Computed values

Within r2SCAN meta-GGA, tetragonal K3AmF8 in I4/mmm is found to have a magnetisation μ0M of 0.23 T.